At the PBEsol level, Nb [Fddd] (at 3 GPa) shows a longest Nb–neighbour distance in the first coordination sphere of 2.984 angstrom and a volumetric change of -1.619 %.
According to r2SCAN, fergusonite LaNbO$_4$ (-1.6% uniaxial strain parallel to [001]) has a longest Nb–neighbour distance in the first coordination sphere of 1.916 angstrom and an average transverse strain of 0.417 %.
According to r2SCAN, Zr$_2$TaNbGe$_2$ [No. 71] (biaxial ε$_∥$ = -1.5%, (001) plane) has a longest Nb–neighbour distance in the first coordination sphere of 2.786 angstrom and a lattice strain perpendicular to the (001) planes of 0.788 %.
At the r2SCAN level, Nb$_5$Pd [No. 65] (biaxial ε$_∥$ = -2%, (010) plane) shows a longest Nb–neighbour distance in the first coordination sphere of 3.326 angstrom and a lattice strain perpendicular to the (010) planes of 2.172 %.
According to r2SCAN, NbMo$_2$ [No. 63] (at 2 GPa) has a longest Nb–neighbour distance in the first coordination sphere of 2.804 angstrom and a volumetric change of -0.815 %.
According to r2SCAN, Nb$_{10}$SnPb [No. 12] (-2.25% uniaxial strain parallel to [100]) has a longest Nb–neighbour distance in the first coordination sphere of 3.555 angstrom and an average transverse strain of 0.832 %.
At the r2SCAN level, NbAuLi [Cmme] (at 9 GPa) shows a longest Nb–neighbour distance in the first coordination sphere of 2.994 angstrom and a volumetric change of -12.00 %.
According to HSE06, AlNbO$_4$ [No. 65] (-1.5% uniaxial strain parallel to [100]) has a longest Nb–neighbour distance in the first coordination sphere of 1.978 angstrom and an average transverse strain of 0.136 %.
At the r2SCAN level, Nb$_2$PdSi$_2$ [No. 71] shows a longest Nb–neighbour distance in the first coordination sphere of 3.319 angstrom.
At the r2SCAN level, TiNbRu3Ga [Amm2] (+1.5% uniaxial strain along [001]) shows a longest Nb–neighbour distance in the first coordination sphere of 3.164 angstrom and an average transverse strain of -0.443 %.
According to r2SCAN, NbW [No. 65] (at 2.5 GPa) has a longest Nb–neighbour distance in the first coordination sphere of 2.785 angstrom and a volumetric change of -1.001 %.
At the r2SCAN level, TaNbMo$_8$ [No. 65] (biaxial ε$_∥$ = +1%, (001) plane) shows a longest Nb–neighbour distance in the first coordination sphere of 2.817 angstrom and a lattice strain perpendicular to the (001) planes of -0.992 %.
At the r2SCAN level, Mg4TaNbN6 [Cm] (at 7.5 GPa) shows a longest Nb–neighbour distance in the first coordination sphere of 2.148 angstrom and a volumetric change of -11.06 %.
At the r2SCAN level, NbV$_3$Ni$_8$ [No. 71] (biaxial ε$_∥$ = +1%, (001) plane) shows a longest Nb–neighbour distance in the first coordination sphere of 2.624 angstrom and a lattice strain perpendicular to the (001) planes of -0.639 %.
At the r2SCAN+rVV10 level, NbReMo2Se8 [Pmm2] (-1.5% biaxial strain in the (010) plane) shows a longest Nb–neighbour distance in the first coordination sphere of 2.559 angstrom and a lattice strain perpendicular to the (010) planes of 0.522 %.
According to r2SCAN+rVV10, Zr2HfNbSe8 [C2/m] (+1% biaxial strain in the (100) plane) has a longest Nb–neighbour distance in the first coordination sphere of 2.629 angstrom and a lattice strain perpendicular to the (100) planes of -0.548 %.
At the r2SCAN level, NbPd$_2$ [No. 71] (biaxial ε$_∥$ = -1%, (100) plane) shows a longest Nb–neighbour distance in the first coordination sphere of 2.858 angstrom and a lattice strain perpendicular to the (100) planes of 1.105 %.